formula, space group, method, remark, bulk modulus B [GPa], observed
Co2ZnSn, P4/mmm, MACE-MPA-0 (machine-learned potential), -, 149, -
HfZr3NbC3N2, Imm2, PET-MAD-S 1.6 (machine-learned potential), -, 234, -
InAlN2, Pmn21, PBE, -, 152, -
Bi3SbSe2Te4, Cm, SevenNet-0+D3(BJ) (machine-learned potential), -, 44, -
PtCuSn2, Pnnm, PET-OMat-S (machine-learned potential), -, 108, -
ordered CdS0.75Te0.25, Pmm2, PET-OMat-S (machine-learned potential), -, 47, -
RbTi2CP, P4mm, PET-OMat-S (machine-learned potential), -, 48, -
CoCuFe4O8, F-43m, MACE-MPA-0 (machine-learned potential), -, 161, -
ordered Sc0.5Al0.25In0.25N, Pmmm, LDA, -, 223, -
CaSiGe, R3m, LDA, -, 64, -
HfTiN2, Pmmn, PET-OMAD-S (machine-learned potential), -, 262, -
TiSiN2O, Cm, SevenNet-0 (machine-learned potential), -, 121, -
Fe3Pt4Ni5, Pmmm, MACE-MPA-0 (machine-learned potential), -, 212, -
ordered AlAs0.25P0.75, P-43m, PBEsol, -, 83, -
Ga6BiPO14, R3m, SevenNet-0 (machine-learned potential), -, 112, -
AlInGa2Sb3As, Pm, PET-MAD-S 1.6 (machine-learned potential), -, 49, -
WSiC2, P3m1, PBEsol, -, 234, -
Au3CuSn4, C2/m, SevenNet-0 (machine-learned potential), -, 70, -
zinc-blende GaSb, -, PBEsol, "doubtful: the k-mesh, or the interpolation on it, may be too coarse", 48, bulk modulus = 57 GPa (zincblende)
ordered Ga0.5Al0.5As0.5Sb0.5, Cm, PBE, -, 54, -
Sn2SiHfO8, Pmmm, MACE-MPA-0 (machine-learned potential), -, 201, -
Sn2Ge3Si3, R3m, PET-OMat-S (machine-learned potential), -, 57, -
ordered Ga0.5Al0.5P0.25As0.75, Amm2, MACE-MPA-0 (machine-learned potential), -, 78, -
ordered Ta0.25Nb0.75N, C2, PBE, -, 319, -